Calculated properties

CaZnHf2O6 [R-3, No. 148] | r2SCAN | shear modulus 52 GPa | Young's modulus 140 GPa
Zr12O13 [C2, No. 5] | r2SCAN | shear modulus 127 GPa | Young's modulus 317 GPa
NiCuAl3 [P-3m1, No. 164] | r2SCAN | shear modulus 95 GPa | Young's modulus 230 GPa
Y3Ni2RuAl3 [P-62m, No. 189] | r2SCAN | shear modulus 31 GPa | Young's modulus 84 GPa
Zr6BeGe2 [P-62m, No. 189] | r2SCAN | shear modulus 62 GPa | Young's modulus 158 GPa
ordered Na1.5Li0.5ZnSiS4 [P-4, No. 81] | r2SCAN | shear modulus 14 GPa | Young's modulus 37 GPa
MgAl2O4 spinel | r2SCAN | shear modulus 107 GPa | Young's modulus 272 GPa; vs measured: shear modulus = 108 GPa (spinel, single crystal, 298 K, Hill average from single-crystal elastic constants), Young's modulus = 280 GPa (spinel, approximate, transparent ceramic)
YPt2O4 [I41/a, No. 88] | r2SCAN | shear modulus 67 GPa | Young's modulus 180 GPa